KLi2YI6 (R3) / HSE06 / computed E<sub>g</sub>^dir 4.41 eV
Bi<sub>2</sub>Ge<sub>3</sub>Se<sub>6</sub> (R-3m, #166) / HSE06 / computed E<sub>g</sub>^dir 0.54 eV / computed energy gap including spin-orbit interaction 0.15 eV